First-principles data

Compound; Space group; Case; Functional; Remark; Result
CaMg3F8; Pm-3m; -; LDA; -; harmonic average of the effective mass of holes over crystal directions 1.848 m_e
Tl2HgSe2; P21/c; neutral Hg interstitial, 30-atom cell; HSE06; -; theoretical gap between the highest occupied and lowest unoccupied levels 0.000 eV
RhZn7; Fm-3m; neutral Zn vacancy (next to 12 Zn), 32-atom cell, Rh-rich; LDA; doubtful: it includes the strain energy of another functional's geometry; defect formation enthalpy ΔHf 0.09 eV
ordered Mg0.75Hg0.25Te0.5Se0.5; Cmm2; -; PBEsol; -; "harmonic average of the effective mass of holes over crystal directions 0.273 m_e; arithmetic mean of the Voigt and Reuss shear moduli 13.18 GPa; polycrystalline Young's modulus (Hill) 35.73 GPa; ω_max(Γ) of the simulation cell 285.6 cm^-1; enthalpy of mixing ΔH_mix from the P-43m end members Mg3HgTe4 and Mg3HgSe4 13.28 meV atom⁻¹; Hill-averaged Poisson ratio 0.356"
Sr2Pd; Pnma; (001) surface plane, 9.6 Å thin film; PET-MAD-S 1.6 (machine-learned potential); -; γ_surf 0.43 J/m2
Ca2MgAl3; R-3m; Al-site Sn (Sn_Al), 1/24 substitution; LDA; -; electronic DOS in a window of about ±0.4 eV centered on the Fermi energy 0.542 states/eV per atom
ε-nickel nitride; -; neutral Ni monovacancy (V_Ni), N-rich limit, 24-atom supercell; PBEsol; -; defect formation enthalpy ΔHf 0.91 eV
MgMn2P2O8F2; P1; neutral F monovacancy (V_F) (next to 1 Mg and 1 Mn), 30-atom supercell; PBEsol+DMFT; -; "maximum dynamically screened moment of a d shell in the paramagnetic state 4.841 μB; maximum instantaneous local moment of a d shell 4.856 μB"